Relaxed structures from a DFT study of La on Hf's site next to Mg on Hf's site in HfO2 (Pca21)

They can include metastable forms and reference structures, such as a clean host or a free molecule. Learned potentials proposed many of the starting structures, and made any amorphous part.

A periodic cell (Hf46LaMgO96, net moment 1 μB), relaxed in HSE06:
144
Lattice="-5.245 -10.0681 5.0615 -5.245 5.0341 -10.1229 5.245 -5.0341 -10.1229" pbc="T T T"
Hf -0.188 -1.232 -17.687
O -1.33 -4.816 -16.502
O -1.403 0.193 -16.419
O -0.701 -2.168 -15.867
Mg -2.487 -5.857 -15.157
Hf 0.15 -3.889 -15.188
Hf -2.454 -1.174 -15.167
O -3.88 -5.188 -13.903
O -1.218 -4.837 -13.892
O -3.839 -0.168 -13.926
O -1.22 0.195 -13.901
O 0.699 -2.869 -13.363
O -4.538 -2.837 -13.373
O -1.926 -2.157 -13.351
O -1.828 -7.314 -13.305
O -4.318 -7.79 -13.139
Hf -2.803 -3.863 -12.661
Hf -0.171 -1.178 -12.652
Hf -2.807 -9.027 -12.554
Hf -5.397 -6.147 -12.639
Hf -0.142 -6.125 -12.614
Hf 2.445 -3.849 -12.649
Hf -2.788 1.174 -12.65
O -1.383 -9.926 -11.356
O -4.018 -5.22 -11.356
O 1.19 -5.186 -11.365
O 3.744 -4.95 -11.445
O -1.422 -4.845 -11.381
O -4.028 -0.19 -11.398
O -1.405 0.191 -11.383
O -4.04 -10.293 -11.342
O -5.938 -2.16 -10.891
O -5.937 -7.199 -10.831
O -0.683 -7.177 -10.801
O -3.322 -2.861 -10.829
O 1.953 -2.853 -10.835
O -0.696 -2.159 -10.828
O -3.315 2.148 -10.823
O -3.264 -7.97 -10.698
Hf -2.464 -11.278 -10.088
Hf -5.081 -8.896 -10.105
Hf 0.174 -8.88 -10.126
Hf -2.445 -6.215 -10.092
Hf 2.775 -6.233 -10.098
Hf -5.06 -3.824 -10.117
Hf 0.172 -3.835 -10.097
Hf -2.448 -1.173 -10.124
Hf -5.069 1.179 -10.136
O -1.237 -9.849 -8.875
O 1.388 -5.223 -8.854
O -6.44 -4.865 -8.875
O -1.218 -4.828 -8.852
O -3.855 -0.211 -8.862
O -6.466 0.174 -8.913
O -1.223 0.179 -8.854
O -3.85 -10.284 -8.837
O -3.839 -5.217 -8.842
O 3.949 -4.948 -8.777
O -7.098 -2.201 -8.449
O -1.899 -12.251 -8.329
O -4.566 -7.92 -8.285
O 0.706 -7.888 -8.328
O 3.335 -7.273 -8.318
O -7.166 -7.201 -8.311
O -1.929 -7.165 -8.256
O -4.543 -2.857 -8.304
O 0.737 -2.846 -8.307
O -1.916 -2.174 -8.308
O -4.551 2.119 -8.291
Hf -7.92 -3.906 -7.69
Hf -5.45 -1.121 -7.656
Hf -0.159 -11.173 -7.634
Hf -2.803 -8.879 -7.607
Hf 2.45 -8.928 -7.571
Hf -5.398 -6.231 -7.589
Hf -0.163 -6.201 -7.588
Hf -2.803 -3.854 -7.589
Hf 2.467 -3.874 -7.595
Hf -0.173 -1.17 -7.588
Hf -2.799 1.154 -7.583
O 1.178 -10.186 -6.375
O -9.113 -5.238 -6.391
O -4.029 -10.254 -6.323
O -1.427 -9.748 -6.343
O -3.995 -5.258 -6.326
O 1.223 -5.213 -6.329
O -6.581 -4.889 -6.342
O -1.408 -4.813 -6.327
O -4.045 -0.255 -6.314
O -1.405 0.188 -6.317
O -0.725 -11.99 -5.868
O -7.724 -2.627 -5.904
O -6.283 -2.368 -5.866
O -3.339 -7.896 -5.766
O 1.932 -7.891 -5.773
O -5.948 -7.217 -5.768
O 1.913 -2.852 -5.798
O -3.457 -2.838 -5.774
O -0.739 -2.184 -5.791
O -3.331 2.136 -5.775
O -0.677 -7.154 -5.748
Hf -2.451 -11.179 -5.089
Hf -5.075 -8.901 -5.056
Hf 0.169 -8.894 -5.068
Hf -7.695 -6.225 -5.064
Hf -2.43 -6.222 -5.072
Hf -5.068 -3.974 -5.05
Hf 0.167 -3.858 -5.065
Hf -2.455 -1.18 -5.057
La 0.136 -13.814 -5.02
O -3.843 -10.261 -3.782
O -1.251 -9.848 -3.797
O -3.855 -5.218 -3.809
O -6.476 -4.876 -3.779
O -1.226 -4.835 -3.813
O -3.834 -0.19 -3.785
O -1.201 0.178 -3.799
O -9.047 -5.329 -3.702
O -1.79 -12.312 -3.337
O -4.655 -2.836 -3.282
O -1.934 -2.186 -3.268
O -4.54 -7.907 -3.242
O -7.15 -7.246 -3.224
O -1.938 -7.181 -3.237
O 0.7 -2.854 -3.247
Hf -0.166 -6.196 -2.555
Hf -2.797 -8.887 -2.528
Hf -5.42 -6.248 -2.503
Hf -2.801 -3.861 -2.543
Hf -0.154 -1.165 -2.509
O -4.037 -10.254 -1.269
O -1.406 -9.876 -1.267
O -4.027 -5.218 -1.293
O -1.407 -4.813 -1.301
O -3.335 -2.855 -0.767
O -3.334 -7.903 -0.707
O -5.934 -7.216 -0.682
O -0.672 -2.154 -0.703
Hf -2.442 -6.201 -0.051
Hf -2.444 -11.263 -0.013
Hf -5.066 -8.909 0.027
O -3.824 -10.254 1.225
O -3.825 -5.221 1.223
O -4.485 -7.911 1.95

A periodic cell (Hf46LaMgO96, charge -1), relaxed in HSE06:
144
Lattice="-5.245 -10.0681 5.0615 -5.245 5.0341 -10.1229 5.245 -5.0341 -10.1229" pbc="T T T"
Hf -0.176 -1.177 -17.713
O -1.38 -4.824 -16.46
O -1.4 0.203 -16.423
O -0.701 -2.161 -15.891
Hf -2.414 -6.177 -15.19
Hf 0.177 -3.858 -15.197
Hf -2.445 -1.171 -15.163
O -3.824 -5.216 -13.915
O -1.208 -4.817 -13.916
O -3.833 -0.177 -13.91
O -1.214 0.204 -13.901
O -1.896 -7.209 -13.398
O 0.692 -2.852 -13.388
O -4.508 -2.834 -13.352
O -1.922 -2.159 -13.352
O -4.465 -7.802 -13.135
Hf -0.181 -6.211 -12.668
Hf 2.405 -3.849 -12.668
Hf -2.8 -8.882 -12.629
Hf -5.481 -6.15 -12.601
Hf -2.78 -3.853 -12.628
Hf -0.165 -1.158 -12.633
Hf -2.797 1.181 -12.626
O 3.734 -4.945 -11.467
O -4.032 -10.266 -11.372
O -1.401 -9.879 -11.386
O 1.173 -5.278 -11.396
O -4.036 -5.209 -11.367
O -1.415 -4.85 -11.384
O -4.037 -0.188 -11.383
O -1.428 0.181 -11.377
O -0.72 -7.204 -10.85
O 1.949 -2.982 -10.853
O -5.953 -7.171 -10.771
O -3.323 -2.869 -10.818
O -5.935 -2.175 -10.846
O -0.691 -2.169 -10.829
O -3.326 2.156 -10.803
O -3.291 -7.936 -10.736
Hf 0.165 -8.875 -10.169
Hf -2.466 -11.244 -10.133
Hf -5.084 -8.889 -10.131
Hf -2.46 -6.208 -10.098
Hf 2.757 -6.232 -10.121
Hf -5.08 -3.864 -10.093
Hf 0.192 -3.877 -10.136
Hf -2.455 -1.179 -10.114
Hf -5.083 1.178 -10.113
O -3.852 -10.268 -8.859
O -1.247 -9.834 -8.875
O 1.355 -5.254 -8.853
O -3.853 -0.203 -8.86
O -6.469 0.174 -8.865
O -1.255 0.204 -8.858
O -3.846 -5.229 -8.841
O 3.907 -4.952 -8.793
O -6.461 -4.847 -8.825
O -1.225 -4.848 -8.846
O -1.887 -12.248 -8.339
O -4.553 -7.907 -8.282
O 0.695 -7.919 -8.327
O 3.33 -7.263 -8.314
O -7.178 -7.193 -8.272
O -1.937 -7.202 -8.274
O -4.532 -2.87 -8.297
O 0.747 -2.832 -8.345
O -7.154 -2.177 -8.338
O -1.913 -2.173 -8.306
O -4.549 2.16 -8.299
Hf -0.118 -11.165 -7.774
Hf -2.884 -8.89 -7.585
Hf 2.449 -8.9 -7.588
Hf -5.431 -6.202 -7.558
Hf -0.183 -6.231 -7.584
Hf -8.035 -3.866 -7.57
Hf -2.782 -3.868 -7.58
Hf 2.442 -3.88 -7.592
Hf -5.409 -1.175 -7.599
Hf -0.172 -1.154 -7.601
Hf -2.798 1.173 -7.602
O 1.233 -10.258 -6.361
O -9.213 -5.272 -6.366
O -4.072 -10.204 -6.346
O -1.26 -9.948 -6.29
O -4.024 -5.225 -6.321
O 1.209 -5.238 -6.315
O -1.401 -4.869 -6.317
O -6.634 -4.812 -6.306
O -4.013 -0.189 -6.339
O -1.395 0.202 -6.335
O -1.1 -11.332 -5.881
O -3.323 -7.902 -5.779
O 1.933 -7.898 -5.768
O -0.718 -7.272 -5.784
O -5.965 -7.19 -5.762
O -3.312 -2.873 -5.774
O 1.923 -2.866 -5.779
O -8.517 -2.759 -5.85
O -0.699 -2.178 -5.796
O -5.907 -2.139 -5.773
O -3.322 2.165 -5.779
Hf -5.072 -3.853 -5.054
Hf 0.178 -3.852 -5.053
Hf -2.438 -1.177 -5.06
La -0.052 -13.654 -5.038
Hf -5.084 -8.898 -5.048
Hf 0.208 -8.907 -4.985
Hf -7.742 -6.168 -5.048
Hf -2.45 -6.219 -5.049
Mg -2.829 -11.417 -4.812
O -9.097 -5.206 -3.752
O -3.834 -5.211 -3.812
O -6.464 -4.841 -3.796
O -1.205 -4.846 -3.805
O -3.851 -0.198 -3.813
O -1.209 0.175 -3.818
O -3.927 -10.222 -3.749
O -1.214 -9.769 -3.703
O -1.804 -12.349 -3.285
O -4.534 -7.864 -3.257
O -1.91 -2.192 -3.276
O -7.178 -7.193 -3.219
O -1.931 -7.166 -3.22
O -4.537 -2.87 -3.239
O 0.708 -2.854 -3.248
Hf -2.796 -8.904 -2.547
Hf -5.422 -6.203 -2.536
Hf -0.167 -6.195 -2.528
Hf -2.786 -3.865 -2.546
Hf -0.167 -1.16 -2.507
O -4.034 -10.265 -1.252
O -4.026 -5.227 -1.291
O -1.4 -4.843 -1.275
O -1.442 -9.872 -1.208
O -3.335 -7.9 -0.699
O -5.933 -7.18 -0.691
O -3.332 -2.89 -0.73
O -0.713 -2.18 -0.711
Hf -2.473 -11.245 0.038
Hf -5.082 -8.904 -0.002
Hf -2.427 -6.225 -0.027
O -3.84 -5.224 1.212
O -3.846 -10.226 1.255
O -4.578 -7.91 1.877

A periodic cell (Hf46LaMgO96, charge -3), relaxed in HSE06:
144
Lattice="-5.245 -10.0681 5.0615 -5.245 5.0341 -10.1229 5.245 -5.0341 -10.1229" pbc="T T T"
Hf -0.173 -1.197 -17.691
O -1.371 -4.825 -16.458
O -1.398 0.196 -16.401
O -0.706 -2.172 -15.877
Hf -2.428 -6.181 -15.193
Hf 0.186 -3.867 -15.185
Hf -2.457 -1.181 -15.161
O -3.852 -5.229 -13.927
O -1.216 -4.827 -13.915
O -3.839 -0.186 -13.907
O -1.219 0.204 -13.892
O -1.898 -7.212 -13.385
O 0.673 -2.86 -13.38
O -1.938 -2.162 -13.352
O -4.545 -2.868 -13.336
O -4.462 -7.841 -13.095
Hf -0.182 -6.21 -12.651
Hf -2.788 -8.896 -12.624
Hf -5.467 -6.172 -12.633
Hf -2.808 -3.864 -12.65
Hf 2.41 -3.816 -12.611
Hf -0.157 -1.151 -12.636
Hf -2.798 1.178 -12.631
O 3.702 -4.993 -11.461
O -4.033 -10.265 -11.364
O -1.388 -9.892 -11.414
O 1.155 -5.266 -11.371
O -4.031 -5.223 -11.374
O -1.426 -4.851 -11.386
O -4.041 -0.199 -11.385
O -1.427 0.182 -11.38
O -5.936 -7.159 -10.757
O -0.711 -7.216 -10.84
O -3.325 -2.873 -10.823
O 1.882 -2.924 -10.842
O -5.936 -2.17 -10.835
O -0.712 -2.16 -10.829
O -3.316 2.133 -10.792
O -3.266 -7.949 -10.721
Hf -2.464 -11.238 -10.146
Hf -5.07 -8.88 -10.109
Hf 0.165 -8.913 -10.137
Hf 2.743 -6.251 -10.098
Hf -2.45 -6.21 -10.094
Hf -5.077 -3.865 -10.113
Hf 0.189 -3.849 -10.119
Hf -2.454 -1.178 -10.121
Hf -5.083 1.167 -10.112
O -3.856 -10.276 -8.865
O -1.263 -9.878 -8.929
O -3.844 -5.217 -8.852
O -6.46 -4.846 -8.851
O -3.842 -0.207 -8.854
O -6.455 0.161 -8.861
O -1.237 0.197 -8.867
O 1.354 -5.253 -8.846
O 3.893 -4.984 -8.755
O -1.232 -4.84 -8.845
O -1.936 -12.264 -8.394
O -4.562 -7.883 -8.297
O 0.695 -7.895 -8.327
O 3.339 -7.293 -8.313
O -7.19 -7.186 -8.271
O -1.927 -7.169 -8.258
O -4.532 -2.867 -8.305
O 0.706 -2.88 -8.279
O -7.135 -2.181 -8.331
O -1.913 -2.164 -8.307
O -4.551 2.141 -8.291
Hf -0.25 -11.179 -7.586
Hf -2.802 -8.904 -7.573
Hf 2.436 -8.923 -7.587
Hf -5.418 -6.206 -7.574
Hf -0.176 -6.213 -7.569
Hf -8.043 -3.857 -7.588
Hf -2.78 -3.859 -7.59
Hf 2.447 -3.879 -7.577
Hf -5.401 -1.176 -7.593
Hf -0.148 -1.155 -7.615
Hf -2.786 1.169 -7.602
O -1.243 -9.557 -6.474
O -4.067 -10.181 -6.374
O -9.181 -5.323 -6.388
O 1.265 -10.271 -6.336
O -4.016 -5.212 -6.331
O 1.223 -5.219 -6.31
O -6.615 -4.811 -6.324
O -1.398 -4.813 -6.321
O -4.002 -0.196 -6.329
O -1.392 0.196 -6.338
O -0.882 -11.952 -5.907
O -3.325 -7.866 -5.763
O 1.916 -7.894 -5.783
O -5.955 -7.198 -5.775
O -3.304 -2.862 -5.775
O -8.438 -2.8 -5.847
O -0.683 -2.158 -5.775
O -5.882 -2.125 -5.761
O -3.337 2.165 -5.8
O -0.649 -7.103 -5.679
O 1.929 -2.868 -5.742
Hf -5.056 -8.911 -5.065
Hf 0.134 -8.922 -5.079
Hf -7.713 -6.185 -5.066
Hf -2.435 -6.205 -5.053
Hf 0.172 -3.851 -5.052
Hf -5.067 -3.849 -5.065
Hf -2.429 -1.165 -5.054
La 0.014 -13.769 -5.04
Mg -2.529 -11.32 -4.929
O -3.892 -10.27 -3.797
O -1.247 -9.839 -3.791
O -3.834 -5.213 -3.808
O -6.448 -4.85 -3.813
O -1.212 -4.834 -3.787
O -3.837 -0.184 -3.79
O -1.196 0.174 -3.811
O -9.044 -5.28 -3.715
O -4.53 -7.894 -3.259
O -1.912 -2.2 -3.275
O -1.83 -12.334 -3.203
O -7.155 -7.217 -3.243
O -1.94 -7.182 -3.218
O -4.536 -2.866 -3.239
O 0.698 -2.871 -3.228
Hf -2.8 -8.934 -2.58
Hf -5.416 -6.218 -2.549
Hf -0.177 -6.221 -2.533
Hf -2.79 -3.871 -2.539
Hf -0.175 -1.173 -2.515
O -4.021 -10.258 -1.271
O -1.42 -9.865 -1.252
O -4.03 -5.243 -1.285
O -1.414 -4.852 -1.263
O -3.323 -7.907 -0.712
O -5.948 -7.206 -0.741
O -3.333 -2.898 -0.731
O -0.705 -2.191 -0.703
Hf -2.458 -11.238 0.02
Hf -5.071 -8.88 0.013
Hf -2.452 -6.225 -0.003
O -3.846 -10.241 1.24
O -3.835 -5.205 1.233
O -4.553 -7.886 1.844

A periodic cell (Hf46LaMgO96, net moment 1 μB), relaxed in DD-r2SCAN (21.2% exact exchange):
144
Lattice="-5.2256 -10.0338 5.043 -5.2256 5.0169 -10.086 5.2256 -5.0169 -10.086" pbc="T T T"
Hf -0.188 -1.222 -17.626
O -1.321 -4.797 -16.44
O -1.389 0.198 -16.362
O -3.295 -2.854 -15.826
O -0.693 -2.154 -15.799
Mg -2.474 -5.84 -15.105
Hf 0.148 -3.875 -15.132
Hf -2.445 -1.168 -15.113
O -3.868 -5.185 -13.852
O -3.833 -0.175 -13.876
O -1.223 0.2 -13.853
O -1.216 -4.819 -13.842
O -1.848 -7.27 -13.254
O 0.69 -2.866 -13.301
O -4.528 -2.84 -13.308
O -1.926 -2.144 -13.292
O -4.327 -7.786 -13.058
Hf -5.379 -6.127 -12.59
Hf -0.135 -6.104 -12.569
Hf -2.791 -3.854 -12.616
Hf 2.438 -3.836 -12.603
Hf -0.171 -1.171 -12.606
Hf -2.778 1.168 -12.604
Hf -2.8 -9.004 -12.506
O 3.737 -4.929 -11.406
O -4.005 -0.196 -11.357
O -4.017 -10.266 -11.3
O -1.371 -9.888 -11.315
O -3.994 -5.21 -11.316
O 1.193 -5.173 -11.325
O -1.407 -4.823 -11.34
O -1.393 0.196 -11.343
O -5.91 -7.164 -10.772
O -0.678 -7.149 -10.758
O -3.302 -2.861 -10.777
O 1.952 -2.849 -10.782
O -5.91 -2.145 -10.837
O -0.687 -2.144 -10.777
O -3.295 2.13 -10.768
O -3.243 -7.951 -10.644
Hf -5.062 -8.866 -10.069
Hf 0.173 -8.852 -10.09
Hf -2.436 -6.191 -10.055
Hf 2.768 -6.206 -10.062
Hf -5.042 -3.816 -10.082
Hf 0.171 -3.824 -10.061
Hf -2.441 -1.167 -10.089
Hf -5.052 1.172 -10.099
Hf -2.454 -11.238 -10.05
O -6.45 0.18 -8.878
O -3.843 -10.253 -8.806
O -1.24 -9.809 -8.844
O -3.832 -5.204 -8.811
O 1.377 -5.21 -8.823
O 3.932 -4.923 -8.75
O -6.423 -4.844 -8.845
O -1.22 -4.806 -8.821
O -3.849 -0.217 -8.831
O -1.227 0.185 -8.823
O -7.082 -2.185 -8.401
O -1.899 -12.199 -8.284
O 0.697 -7.868 -8.286
O -7.147 -7.168 -8.265
O 3.316 -7.238 -8.276
O -4.537 -2.856 -8.259
O 0.726 -2.843 -8.265
O -1.917 -2.158 -8.266
O -4.557 -7.9 -8.242
O -1.927 -7.132 -8.213
O -4.541 2.105 -8.248
Hf -7.893 -3.893 -7.66
Hf -0.159 -11.13 -7.604
Hf -2.793 -8.849 -7.581
Hf -5.377 -6.206 -7.563
Hf -0.161 -6.178 -7.558
Hf 2.459 -3.861 -7.569
Hf -2.792 -3.842 -7.562
Hf -0.173 -1.164 -7.561
Hf -5.431 -1.117 -7.626
Hf -2.789 1.149 -7.556
Hf 2.442 -8.9 -7.544
O 1.183 -10.157 -6.351
O -9.07 -5.234 -6.369
O -4.008 -10.222 -6.302
O -1.415 -9.705 -6.324
O -3.973 -5.244 -6.304
O 1.227 -5.201 -6.307
O -6.549 -4.865 -6.321
O -1.396 -4.791 -6.305
O -4.025 -0.259 -6.291
O -1.393 0.194 -6.296
O -7.717 -2.634 -5.863
O -0.72 -11.932 -5.834
O 1.913 -2.85 -5.764
O -6.276 -2.353 -5.816
O -0.73 -2.169 -5.758
O -3.321 -7.875 -5.732
O -5.918 -7.183 -5.733
O -0.667 -7.123 -5.713
O -3.44 -2.832 -5.744
O -3.31 2.12 -5.74
Hf -2.447 -11.136 -5.069
Hf -2.421 -6.2 -5.052
La 0.15 -13.755 -5.012
Hf -5.058 -8.871 -5.037
Hf 0.169 -8.868 -5.048
Hf -7.666 -6.204 -5.045
Hf -5.048 -3.96 -5.031
Hf 0.167 -3.847 -5.046
Hf -2.446 -1.172 -5.039
O -3.838 -10.229 -3.769
O -1.254 -9.808 -3.784
O -3.851 -5.208 -3.795
O -6.462 -4.845 -3.765
O -1.23 -4.812 -3.799
O -3.824 -0.193 -3.771
O -1.204 0.186 -3.787
O -9.018 -5.319 -3.689
O -1.796 -12.258 -3.311
O -4.637 -2.833 -3.259
O -4.53 -7.888 -3.216
O -7.129 -7.213 -3.199
O -1.938 -7.148 -3.21
O 0.693 -2.853 -3.223
O -1.927 -2.171 -3.246
Hf -2.786 -8.858 -2.517
Hf -5.399 -6.222 -2.494
Hf -0.165 -6.174 -2.544
Hf -2.792 -3.846 -2.536
Hf -0.153 -1.159 -2.501
O -4.015 -10.225 -1.265
O -1.393 -9.835 -1.262
O -4.005 -5.205 -1.288
O -1.394 -4.791 -1.296
O -3.317 -2.85 -0.754
O -3.315 -7.884 -0.689
O -5.903 -7.182 -0.665
O -0.663 -2.14 -0.689
Hf -2.434 -6.177 -0.05
Hf -2.437 -11.222 -0.011
Hf -5.049 -8.88 0.026
O -3.819 -10.223 1.222
O -3.817 -5.208 1.217
O -4.479 -7.891 1.964

A periodic cell (Hf46LaMgO96, charge -1), relaxed in DD-r2SCAN (21.2% exact exchange):
144
Lattice="-5.2256 -10.0338 5.043 -5.2256 5.0169 -10.086 5.2256 -5.0169 -10.086" pbc="T T T"
Hf -0.176 -1.167 -17.657
O -1.369 -4.802 -16.406
O -1.389 0.208 -16.371
O -3.295 -2.864 -15.824
O -0.693 -2.146 -15.826
Hf -2.407 -6.153 -15.138
Hf 0.174 -3.844 -15.146
Hf -2.437 -1.165 -15.114
O -3.822 -5.21 -13.869
O -1.214 -4.794 -13.87
O -3.827 -0.183 -13.866
O -1.218 0.209 -13.858
O -1.899 -7.176 -13.339
O 0.681 -2.85 -13.33
O -4.501 -2.836 -13.297
O -1.923 -2.143 -13.295
O -4.464 -7.788 -13.07
Hf -2.792 -8.855 -12.59
Hf -0.182 -6.187 -12.626
Hf -5.462 -6.125 -12.56
Hf -2.771 -3.842 -12.587
Hf 2.396 -3.838 -12.626
Hf -0.164 -1.152 -12.592
Hf -2.787 1.174 -12.586
O -1.39 -9.839 -11.351
O 1.172 -5.262 -11.36
O 3.72 -4.933 -11.434
O -4.011 -10.237 -11.337
O -4.015 -5.197 -11.331
O -1.405 -4.828 -11.348
O -4.014 -0.194 -11.347
O -1.413 0.186 -11.342
O -0.711 -7.17 -10.801
O 1.957 -2.977 -10.801
O -3.306 -2.866 -10.771
O -5.908 -2.16 -10.799
O -0.682 -2.154 -10.782
O -3.308 2.141 -10.756
O -3.273 -7.916 -10.689
O -5.927 -7.137 -10.724
Hf -2.46 -11.202 -10.102
Hf -5.067 -8.858 -10.1
Hf 0.163 -8.846 -10.137
Hf -2.453 -6.185 -10.066
Hf 2.745 -6.21 -10.089
Hf -5.063 -3.852 -10.06
Hf 0.191 -3.864 -10.102
Hf -2.447 -1.172 -10.083
Hf -5.064 1.172 -10.081
O -3.847 -10.238 -8.832
O -1.253 -9.792 -8.848
O -3.84 -5.217 -8.814
O 1.342 -5.242 -8.826
O 3.885 -4.928 -8.769
O -6.446 -4.825 -8.799
O -1.228 -4.825 -8.82
O -3.847 -0.208 -8.833
O -6.454 0.18 -8.839
O -1.259 0.209 -8.832
O -1.889 -12.196 -8.301
O 0.685 -7.899 -8.289
O 3.31 -7.229 -8.274
O -4.524 -2.868 -8.258
O 0.732 -2.832 -8.303
O -7.137 -2.161 -8.299
O -1.915 -2.157 -8.268
O -4.54 2.146 -8.261
O -4.544 -7.888 -8.244
O -7.16 -7.161 -8.234
O -1.937 -7.17 -8.236
Hf -0.121 -11.126 -7.754
Hf -2.872 -8.863 -7.562
Hf 2.44 -8.872 -7.566
Hf -0.183 -6.208 -7.561
Hf -2.773 -3.856 -7.557
Hf 2.431 -3.866 -7.569
Hf -5.391 -1.169 -7.575
Hf -0.174 -1.149 -7.577
Hf -2.789 1.168 -7.579
Hf -5.411 -6.18 -7.535
Hf -8.006 -3.855 -7.545
O -4.046 -10.18 -6.324
O 1.233 -10.231 -6.345
O -1.256 -9.912 -6.276
O -9.175 -5.26 -6.349
O -4.003 -5.214 -6.303
O 1.211 -5.226 -6.297
O -6.603 -4.792 -6.29
O -1.389 -4.847 -6.3
O -3.992 -0.193 -6.321
O -1.384 0.209 -6.317
O -1.084 -11.291 -5.852
O -3.305 -7.884 -5.751
O -0.711 -7.241 -5.756
O 1.92 -2.862 -5.751
O -8.472 -2.763 -5.814
O -0.693 -2.163 -5.766
O -5.937 -7.158 -5.733
O -3.295 -2.87 -5.746
O -5.878 -2.123 -5.742
O -3.304 2.15 -5.748
La -0.07 -13.588 -5.035
Hf -5.066 -8.87 -5.034
Hf 0.204 -8.88 -4.972
Hf -2.443 -6.196 -5.035
Hf -7.716 -6.145 -5.034
Hf -5.055 -3.842 -5.041
Hf 0.175 -3.841 -5.04
Hf -2.432 -1.17 -5.046
Mg -2.817 -11.361 -4.81
O -3.829 -5.2 -3.803
O -6.449 -4.818 -3.788
O -1.209 -4.826 -3.797
O -3.846 -0.203 -3.804
O -1.216 0.183 -3.808
O -3.921 -10.192 -3.739
O -1.223 -9.733 -3.702
O -9.072 -5.193 -3.745
O -1.808 -12.294 -3.27
O -1.91 -2.178 -3.26
O -4.527 -7.844 -3.237
O -7.159 -7.159 -3.196
O -1.932 -7.135 -3.2
O -4.529 -2.868 -3.218
O 0.698 -2.854 -3.229
Hf -2.789 -8.875 -2.542
Hf -5.403 -6.178 -2.532
Hf -0.166 -6.173 -2.524
Hf -2.775 -3.854 -2.542
Hf -0.167 -1.156 -2.503
O -4.013 -10.235 -1.252
O -4.004 -5.215 -1.292
O -1.387 -4.82 -1.277
O -1.431 -9.831 -1.211
O -3.319 -7.88 -0.685
O -5.904 -7.144 -0.675
O -3.315 -2.887 -0.721
O -0.705 -2.168 -0.701
Hf -2.467 -11.202 0.033
Hf -5.067 -8.875 -0.005
Hf -2.42 -6.201 -0.033
O -3.842 -10.196 1.246
O -3.833 -5.21 1.199
O -4.571 -7.892 1.889
